DFT results

Calculations on the F_O defect in a-In-Zn-O (In/Zn = 1/3) (O site, d(O–Zn) = 1.98, 2.03, 2.04 Å and d(O–In) = 2.06 Å in the defect-free cell) with HISS (remark: a learned potential made the glass; not checked against measurements; one site in one model) yield a Fermi level, counted upwards from the conduction band minimum, at which the ion takes two electrons and parts into a neutral O vacancy and a distant ion (charge +1) of 0.62 eV.
Calculations on F on O's site in amorphous InGaZnO4 (at an O site originally bonded to Ga at 1.92 Å, Zn at 2.00 Å, Ga at 2.11 Å, In at 2.25 Å) with DD-PBE0 (remark: a learned potential made the glass; not checked against measurements; one site in one model) yield a Fermi level, counted upwards from the conduction band minimum, at which the ion takes two electrons and parts into a neutral O vacancy and a distant ion (charge +1) of 0.48 eV.